Task: estimate the r²SCAN+rVV10 result for TiO2-BaO-Nb2O5 glass (36.7 mol% BaO and 18.3 mol% Nb2O5, balance TiO2) (remark: a learned potential made the glass).
Answer: harmonic heat capacity (100 K) 0.208 J/(g K), harmonic heat capacity (150 K) 0.297 J/(g K), harmonic heat capacity (200 K) 0.365 J/(g K), harmonic heat capacity (250 K) 0.415 J/(g K), harmonic heat capacity (300 K) 0.453 J/(g K) and harmonic heat capacity (400 K) 0.502 J/(g K)

Task: estimate the r²SCAN+rVV10 result for La2O3/ZrO2-doped SiO2 glass (14.3 mol% La2O3 and 5.7 mol% ZrO2) (remark: a learned potential made the glass).
Answer: density 3.62 g/cm³

Task: estimate the r²SCAN+rVV10 result for amorphous Si10Te90 (remark: a learned potential made the glass; this method failed its lab check; its conductivities tend to be low).
Answer: Allen-Feldman thermal conductivity at 300 K 0.125 W/(m K) and thermal diffusivity at 300 K 0.115 mm²/s

Task: estimate the r²SCAN+rVV10 result for Se39Te38Sb23 glass (remark: a learned potential made the glass; this method failed its lab check; its conductivities tend to be low).
Answer: Allen-Feldman thermal conductivity (600 K) 0.151 W/(m K)